InAl2P3 (Cc) was studied in ensemble Monte Carlo (on r²SCAN's valleys corrected by HSE06), where its percentage fall in electron velocity from its maximum on doubling the field equals 11 %, its maximum of the electron velocity–field curve equals 1.27 10⁷ cm/s, its field strength at which the electron drift velocity rises to 90% of its maximum equals 50 kV/cm, its electron mobility parallel to the electric field (Monte Carlo) equals 600 cm²/Vs, its average carrier energy for electrons under a 100 kV/cm applied field equals 0.197 eV and its average electron velocity over the first 50 nm at 100 kV/cm equals 1.43 10⁷ cm/s.
Within ensemble Monte Carlo (on r²SCAN's valleys corrected by HSE06), AgZn2AlSe4 (I-42m) is found to have a percentage fall in electron velocity from its maximum on doubling the field of 28 %, a maximum of the electron velocity–field curve of 1.87 10⁷ cm/s, a field strength at which the electron drift velocity rises to 90% of its maximum of 27 kV/cm, an electron mobility parallel to the electric field (Monte Carlo) of 760 cm²/Vs, an electric field at peak electron drift velocity of 35 kV/cm and an average carrier energy for electrons under a 100 kV/cm applied field of 0.997 eV.
Within ensemble Monte Carlo (on r²SCAN's valleys corrected by HSE06), tetragonal KBe4P3 (P4/mmm) is found to have a percentage fall in electron velocity from its maximum on doubling the field of 8 %, a maximum of the electron velocity–field curve of 1.55 10⁷ cm/s, a field strength at which the electron drift velocity rises to 90% of its maximum of 170 kV/cm, an electron mobility parallel to the electric field (Monte Carlo) of 180 cm²/Vs, an average carrier energy for electrons under a 100 kV/cm applied field of 0.075 eV and an average electron velocity over the first 50 nm at 100 kV/cm of 1.05 10⁷ cm/s.
Within ensemble Monte Carlo (on r²SCAN's valleys corrected by HSE06), tetragonal AgAl3As2Te2 (P-4m2) is found to have a percentage fall in electron velocity from its maximum on doubling the field of 15 %, a maximum of the electron velocity–field curve of 1.25 10⁷ cm/s, a field strength at which the electron drift velocity rises to 90% of its maximum of 45 kV/cm, an electron mobility parallel to the electric field (Monte Carlo) of 390 cm²/Vs, an average carrier energy for electrons under a 100 kV/cm applied field of 0.261 eV and an average electron velocity over the first 50 nm at 100 kV/cm of 1.61 10⁷ cm/s.
monoclinic Cu2ZnSiSe3S (Cm) was studied in ensemble Monte Carlo (on r²SCAN's valleys corrected by HSE06), where its percentage fall in electron velocity from its maximum on doubling the field equals 14 %, its maximum of the electron velocity–field curve equals 1.48 10⁷ cm/s, its field strength at which the electron drift velocity rises to 90% of its maximum equals 19 kV/cm, its electron mobility parallel to the electric field (Monte Carlo) equals 1000 cm²/Vs, its average carrier energy for electrons under a 20 kV/cm applied field equals 0.113 eV and its average electron velocity over the first 50 nm at 20 kV/cm equals 1.10 10⁷ cm/s.
Within ensemble Monte Carlo (on r²SCAN's valleys corrected by HSE06), orthorhombic Cu2GeTeS2 (Imm2) (remark: with couplings borrowed from higher states) is found to have a percentage fall in electron velocity from its maximum on doubling the field of 15 %, a maximum of the electron velocity–field curve of 1.22 10⁷ cm/s, a field strength at which the electron drift velocity rises to 90% of its maximum of 17 kV/cm, an electron mobility parallel to the electric field (Monte Carlo) of 1000 cm²/Vs, an average carrier energy for electrons under a 100 kV/cm applied field of 0.354 eV and an average electron velocity over the first 50 nm at 100 kV/cm of 1.97 10⁷ cm/s.
chalcopyrite silver gallium ditelluride was studied in ensemble Monte Carlo (on r²SCAN's valleys corrected by HSE06), where its percentage fall in electron velocity from its maximum on doubling the field equals 35 %, its maximum of the electron velocity–field curve equals 1.53 10⁷ cm/s, its field strength at which the electron drift velocity rises to 90% of its maximum equals 4.8 kV/cm, its electron mobility parallel to the electric field (Monte Carlo) equals 3500 cm²/Vs, its electric field at peak electron drift velocity equals 6.6 kV/cm and its average carrier energy for electrons under a 100 kV/cm applied field equals 0.631 eV.
Within ensemble Monte Carlo (on r²SCAN's valleys corrected by HSE06), defect chalcopyrite mercury gallium telluride is found to have a percentage fall in electron velocity from its maximum on doubling the field of 18 %, a maximum of the electron velocity–field curve of 0.81 10⁷ cm/s, a field strength at which the electron drift velocity rises to 90% of its maximum of 15 kV/cm, an electron mobility parallel to the electric field (Monte Carlo) of 670 cm²/Vs, an average carrier energy for electrons under a 20 kV/cm applied field of 0.122 eV and an average electron velocity over the first 50 nm at 20 kV/cm of 0.83 10⁷ cm/s.
tetragonal MgHgGe2P4 (I-4) was studied in ensemble Monte Carlo (on r²SCAN's valleys corrected by HSE06), where its percentage fall in electron velocity from its maximum on doubling the field equals 13 %, its maximum of the electron velocity–field curve equals 1.34 10⁷ cm/s, its field strength at which the electron drift velocity rises to 90% of its maximum equals 12 kV/cm, its electron mobility parallel to the electric field (Monte Carlo) equals 2000 cm²/Vs, its average carrier energy for electrons under a 100 kV/cm applied field equals 0.383 eV and its average electron velocity over the first 50 nm at 100 kV/cm equals 2.29 10⁷ cm/s.
monoclinic Cu2ZnSiSe2S2 (C2) was studied in ensemble Monte Carlo (on r²SCAN's valleys corrected by HSE06), where its percentage fall in electron velocity from its maximum on doubling the field equals 19 %, its maximum of the electron velocity–field curve equals 1.56 10⁷ cm/s, its field strength at which the electron drift velocity rises to 90% of its maximum equals 26 kV/cm, its electron mobility parallel to the electric field (Monte Carlo) equals 730 cm²/Vs, its average carrier energy for electrons under a 100 kV/cm applied field equals 0.497 eV and its average electron velocity over the first 50 nm at 100 kV/cm equals 2.61 10⁷ cm/s.
Within ensemble Monte Carlo (on r²SCAN's valleys corrected by HSE06), chalcopyrite cadmium germanium diphosphide is found to have a percentage fall in electron velocity from its maximum on doubling the field of 32 %, a maximum of the electron velocity–field curve of 1.665 10⁷ cm/s, a field strength at which the electron drift velocity rises to 90% of its maximum of 5.7 kV/cm, an electron mobility parallel to the electric field (Monte Carlo) of 3800 cm²/Vs, an electric field at peak electron drift velocity of 8.1 kV/cm and an average carrier energy for electrons under a 100 kV/cm applied field of 0.395 eV.
Within ensemble Monte Carlo (on r²SCAN's valleys corrected by HSE06), zircon-type scandium orthoarsenate is found to have a percentage fall in electron velocity from its maximum on doubling the field of 21 %, a maximum of the electron velocity–field curve of 1.42 10⁷ cm/s, a field strength at which the electron drift velocity rises to 90% of its maximum of 510 kV/cm, an electron mobility parallel to the electric field (Monte Carlo) of 94 cm²/Vs, an electric field at peak electron drift velocity of 860 kV/cm and an average carrier energy for electrons under a 300 kV/cm applied field of 0.069 eV.
Within ensemble Monte Carlo (on r²SCAN's valleys corrected by HSE06), orthorhombic CaCdSe2 (Pmn2_1) is found to have a percentage fall in electron velocity from its maximum on doubling the field of 31 %, a maximum of the electron velocity–field curve of 1.39 10⁷ cm/s, a field strength at which the electron drift velocity rises to 90% of its maximum of 55 kV/cm, an electron mobility parallel to the electric field (Monte Carlo) of 260 cm²/Vs, an electric field at peak electron drift velocity of 73 kV/cm and an average carrier energy for electrons under a 100 kV/cm applied field of 0.674 eV.
Within ensemble Monte Carlo (on r²SCAN's valleys corrected by HSE06), rhombohedral InSbTe3 (R3m) is found to have a percentage fall in electron velocity from its maximum on doubling the field of 12 %, a maximum of the electron velocity–field curve of 0.446 10⁷ cm/s, a field strength at which the electron drift velocity rises to 90% of its maximum of 22 kV/cm, an electron mobility parallel to the electric field (Monte Carlo) of 270 cm²/Vs and an average electron velocity over the first 50 nm at 100 kV/cm of 0.57 10⁷ cm/s.
monoclinic Zn2Ge2As3P (C2) was studied in ensemble Monte Carlo (on r²SCAN's valleys corrected by HSE06), where its percentage fall in electron velocity from its maximum on doubling the field equals 10 %, its maximum of the electron velocity–field curve equals 0.89 10⁷ cm/s, its field strength at which the electron drift velocity rises to 90% of its maximum equals 10 kV/cm, its electron mobility parallel to the electric field (Monte Carlo) equals 2000 cm²/Vs, its average carrier energy for electrons under a 100 kV/cm applied field equals 0.297 eV and its average electron velocity over the first 50 nm at 100 kV/cm equals 1.08 10⁷ cm/s.
Ag2Ga2TeSe3 (C2) was studied in ensemble Monte Carlo (on r²SCAN's valleys corrected by HSE06), where its percentage fall in electron velocity from its maximum on doubling the field equals 34 %, its maximum of the electron velocity–field curve equals 1.79 10⁷ cm/s, its field strength at which the electron drift velocity rises to 90% of its maximum equals 11 kV/cm, its electron mobility parallel to the electric field (Monte Carlo) equals 1700 cm²/Vs, its electric field at peak electron drift velocity equals 15 kV/cm and its average carrier energy for electrons under a 100 kV/cm applied field equals 0.923 eV.